Calculated properties

DD-RSH-CAM run on α-Li₂O, vanadium at the lithium position finished: transition level ε(4+/3+) measured from the VBM = 0.61 eV, transition level ε(2+/+) measured down from the CBM = 4.00 eV
HSE06 run on BaPd(PO4)2 in C2/m, O vacancy, site 4i at 0.32 0 0.88 (remark: further charges may be stable) finished: transition level ε(+/0) measured from the VBM = 1.73 eV, transition level ε(+/0) measured down from the CBM = 0.88 eV
DD-RSH-CAM run on KSb in P21/c, Ge on Sb's site, site 4e at 0.32 0.6 0.29 finished: transition level ε(+/0) measured from the VBM = 0.41 eV, transition level ε(0/-) measured from the VBM = 0.99 eV, transition level ε(0/-) measured down from the CBM = 0.49 eV
PBE0 run on rhombohedral LaAlO₃ in R-3c, oxygen divacancy (V_{O}–V_{O}) finished: transition level ε(4+/2+) measured from the VBM = 3.78 eV, transition level ε(2+/+) measured from the VBM = 4.04 eV, transition level ε(+/0) measured from the VBM = 4.33 eV